Within rev-vdW-DF2, the band of the Si-C stretch of CH3 bonded to Si (mixed with the wag of SiH2 bonded to C and Si; one mode per cell) at the reacting site before the step SiH2CH3* → SiH* + CH4(g) (at two bonded surface atoms (Si-SiH2CH3 and Si-H)) on otherwise hydrogen-terminated Si(110) surface (1.3 nm² cell) is found to have a mean length of the stretching bonds of 1.887 Å.